{"formula": "(401)-oriented InSbTe surface", "sg": "Pnma", "xc": "r²SCAN+rVV10", "surface energy σ [J m-2]": 0.51}
{"formula": "(210)-oriented CoMnP surface", "sg": "Pnma", "xc": "r2SCAN", "surface energy σ [J m-2]": 1.63}
{"formula": "Zr3Ir", "sg": "I-42m", "case": "(001) surface", "xc": "r2SCAN", "surface energy σ [J m-2]": 1.80}
{"formula": "Ta2CrB2", "sg": "P4/mbm", "case": "(301) surface, no spin", "xc": "r2SCAN", "surface energy σ [J m-2]": 3.89}
{"formula": "NiRh2", "sg": "Immm", "case": "(011) surface", "xc": "r2SCAN", "surface energy σ [J m-2]": 2.41}
{"formula": "(11-21)-oriented Co6Si2B surface", "sg": "P-62m", "xc": "r2SCAN", "surface energy σ [J m-2]": 2.25}
{"formula": "(015)-oriented TiScGe4 surface", "sg": "Amm2", "xc": "r2SCAN", "surface energy σ [J m-2]": 1.20}
{"formula": "(20-21)-oriented Mo4Zr9B surface", "sg": "P6_3/mmc", "xc": "r2SCAN", "surface energy σ [J m-2]": 2.11}
{"formula": "(11-20)-oriented HfSr4O6 surface", "sg": "R-3c", "xc": "r2SCAN", "surface energy σ [J m-2]": 0.86}
{"formula": "(0001)-oriented Ga12SrO19 surface", "sg": "P6_3mc", "xc": "r2SCAN", "remark": "may be polar", "surface energy σ [J m-2]": 1.36}
{"formula": "(100)-oriented Ge2TeS surface", "sg": "P2_1/m", "xc": "r2SCAN", "surface energy σ [J m-2]": 0.05}
{"formula": "(20-1)-oriented NiNb3Si3 surface", "sg": "C2/m", "case": "spin-paired calculation", "xc": "r2SCAN", "surface energy σ [J m-2]": 2.05}
{"formula": "(01-13)-oriented AgErTe2 surface", "sg": "P3m1", "xc": "r²SCAN+rVV10", "remark": "perhaps lowered by a distortion", "surface energy σ [J m-2]": 0.47}
{"formula": "(111)-oriented InNa3S3 surface", "sg": "C2/c", "xc": "r2SCAN", "surface energy σ [J m-2]": 0.33}
{"formula": "(150)-oriented AgCa surface", "sg": "Cmcm", "xc": "r²SCAN+rVV10", "surface energy σ [J m-2]": 0.79}
{"formula": "(101)-oriented CdCa2Se3 surface", "sg": "Cc", "xc": "r²SCAN+rVV10", "surface energy σ [J m-2]": 0.54}
{"formula": "BeCdSn2As4", "sg": "I-42m", "case": "(103) surface", "xc": "r²SCAN+rVV10", "surface energy σ [J m-2]": 0.90}
{"formula": "(101)-oriented ZrPbO4 surface", "sg": "P2_12_12", "xc": "r2SCAN", "surface energy σ [J m-2]": 1.20}
{"formula": "ThSc2Co9", "sg": "R-3m", "case": "(0001) surface", "xc": "r2SCAN", "surface energy σ [J m-2]": 2.09}
{"formula": "(110)-oriented Pb2Ag3Cl7 surface", "sg": "Cmc2_1", "xc": "r²SCAN+rVV10", "remark": "perhaps lowered by a distortion", "surface energy σ [J m-2]": 0.34}
{"formula": "(001)-oriented Pt2Ni3B2 surface", "sg": "C2/m", "case": "spin-paired calculation", "xc": "r2SCAN", "surface energy σ [J m-2]": 1.76}
{"formula": "(11-20)-oriented Mg6Li surface", "sg": "P6_3/m", "xc": "r2SCAN", "surface energy σ [J m-2]": 0.74}
{"formula": "(112)-oriented AlZnAsSe surface", "sg": "Pmm2", "xc": "r2SCAN", "surface energy σ [J m-2]": 0.61}
{"formula": "(112)-oriented Ag2SrLi2 surface", "sg": "I4/mmm", "xc": "r2SCAN", "surface energy σ [J m-2]": 0.55}
{"formula": "Sc3CrO6", "sg": "R-3", "case": "(0001) surface", "xc": "r2SCAN", "remark": "may be polar", "surface energy σ [J m-2]": 1.74}
{"formula": "(3-2-12)-oriented Rh3Ti4 surface", "sg": "R-3", "xc": "r2SCAN", "surface energy σ [J m-2]": 1.92}
{"formula": "(11-21)-oriented Bi2NiZr6 surface", "sg": "P-62m", "case": "spin-paired calculation", "xc": "r2SCAN", "surface energy σ [J m-2]": 1.52}
{"formula": "(031)-oriented Bi2O2S surface", "sg": "Pnnm", "xc": "r²SCAN+rVV10", "surface energy σ [J m-2]": 0.69}
{"formula": "(11-20)-oriented AlI3O9 surface", "sg": "P6_3", "xc": "r2SCAN", "surface energy σ [J m-2]": 0.61}
{"formula": "(10-10)-oriented ScSb3S6 surface", "sg": "R-3", "xc": "r²SCAN+rVV10", "surface energy σ [J m-2]": 0.29}
{"formula": "(010)-oriented Cu3AsSeS3 surface", "sg": "Cm", "xc": "r2SCAN", "surface energy σ [J m-2]": 0.34}
{"formula": "(201)-oriented Ir3Fe5 surface", "sg": "Cmmm", "xc": "r²SCAN+rVV10", "surface energy σ [J m-2]": 3.04}